Simulation summary

crystal & symmetry & system & method & remark & formation energy from the elements [eV/atom] \\
\hline
LiAlCl$_2$Br$_2$ & Cm & - & PBEsol+D3(BJ) & doubtful: it includes the strain energy of another functional's geometry & -1.64 \\
PdCu$_2$AuSn$_2$ & I4mm & - & DFT (PBEsol) & - & -0.21 \\
InCuGa$_2$O$_4$ & P$\bar{6}$m2 & - & MACE-MPA-0+D3(BJ) (machine-learned potential) & - & -1.55 \\
CsTlPb$_2$F$_6$ & R3 & - & SevenNet-0 (machine-learned potential) & - & -2.30 \\
Ge$_3$Si$_2$C & P3m1 & - & SCAN & doubtful: it includes the strain energy of another functional's geometry & 0.41 \\
HfTiN$_2$ & P$\bar{6}$m2 & - & DFT (r2SCAN) & doubtful: it includes the strain energy of another functional's geometry & -1.87 \\
HfMo$_3$N$_4$ & P$\bar{3}$m1 & - & DFT (r2SCAN) & doubtful: it includes the strain energy of another functional's geometry & -0.69 \\
KVO$_2$ & P4/mmm & - & DFT (PBE) & - & -1.06 \\
CdZnH$_4$ & Cmmm & - & SevenNet-l3i5 (machine-learned potential) & - & 0.29 \\
ZrTi$_3$Mo$_4$Si$_8$ & C2 & - & DFT (r2SCAN) & doubtful: it includes the strain energy of another functional's geometry & -0.31 \\
KLaZr2O6 & Pmma & - & SevenNet-l3i5 (machine-learned potential) & - & -3.16 \\
EuSiSb$_2$ & P3m1 & - & MACE-MPA-0 (machine-learned potential) & - & -0.07 \\
Ge$_2$ZrTiO$_6$ & Pmm2 & - & DFT (r2SCAN) & - & -2.39 \\
Fe$_2$Co$_2$PtAu$_3$ & P4mm & - & MACE-MPA-0 (machine-learned potential) & - & 0.05 \\
Bi$_3$Sb$_5$ & Cm & Cm site ordering, fraction of unlike pairs = 42% & DFT (r2SCAN) & doubtful: it includes the strain energy of another functional's geometry & 0.01 \\
SnGe & P3m1 & - & r²SCAN+D3(BJ) & doubtful: it includes the strain energy of another functional's geometry & 0.09 \\
WNbSSe$_3$ & - & two-dimensional (2D) nanosheet & DFT (PBEsol) & - & -0.77 \\
Fe$_3$PtNi$_8$ & C2/m & - & MACE-MPA-0 (machine-learned potential) & - & -0.11 \\
MnAuP & P$\bar{6}$2m & - & DFT (PBEsol) & - & 0.13 \\
TlInAs$_2$ & P4/mmm & - & PW91 & doubtful: it includes the strain energy of another functional's geometry & 0.12 \\
BaCaZr2O6 & I-42m & - & MACE-MPA-0+D3(BJ) (machine-learned potential) & - & -3.44 \\
AsSb$_3$Se$_3$Te$_3$ & R3m & - & PET-OMat-S (machine-learned potential) & doubtful: it includes the strain energy of another functional's geometry & -0.14 \\
T2-Ta$_5$B$_2$Si & I4/mcm & - & vdW-DF & doubtful: it includes the strain energy of another functional's geometry & -0.60 \\
VHf2S3Se3 & P3m1 & - & PBE+D3(BJ) & - & -1.27 \\